First-principles data

compound; case; functional; remark; result
metal-insulator-metal stack of amorphous HfO2 and amorphous SiO2 with TiN(001) electrodes (oxygen excess of 1.7 nm⁻²); "added N atom (bonded to 1 Ti at 1.89 Å and 2 Hf at 1.96 to 2.07 Å; 2.0 Å into the amorphous HfO2 from the electrode's outer plane) at N on O's site (2.0 Å into the amorphous HfO2 from the electrode's outer plane) in a stack"; LAK ΔSCF on r2SCAN geometries; "atoms' shifts narrowly missed their lab check; one small model of the interface"; "N 1s BE (vs. EF, calibrated to one measured line) 395.68 eV; N 1s CLS vs. the average BE in the defect-free electrode interior -1.44 eV"
hydroxylated bixbyite In2O3(111), with 3.4 bridging OH per nm²; "N atom (in C6H18HfN3; bonded to 2 C and Hf; accepting an H bond from O; one of 3 alike) of the adsorbed product of the step O-H* + Hf(NMe2)4 → O-Hf(NMe2)3* + HNMe2, coverage 0.56 per nm²"; HSE06 ΔSCF on r2SCAN+rVV10 geometries; "its lab check passed, but had no case like this; the product may have lower forms"; N 1s core-level binding energy (CLBE, from the surface's pre-adsorption vacuum level, aligned to one measured peak) 401.83 eV
bare, unpassivated (110) RuAl; "N atom (in H4NSi3; bonded to 3 Si) of reacted trisilylamine (split into H4NSi3 (on Al and Ru) and 5 × H (on Ru)), surface coverage 1.00 nm⁻²"; PBEsol ΔSCF on r2SCAN+rVV10 geometries; "its lab check passed, but had no case like this; other products may be lower"; N 1s BE (vs. EF, one-point calibration to experiment) 396.51 eV
bare Mo(110); "N atom (in H3N2; bonded to 2 H and N, and to Mo of the surface) of the adsorbed product of the step N2H4 → NHNH2* + H* (N2H4 dissociates at a bond to H), coverage 0.89 per nm²"; r2SCAN ΔSCF on r2SCAN+rVV10 geometries; the product may have lower forms; N 1s BE (vs. EF, one-point calibration to experiment) 400.50 eV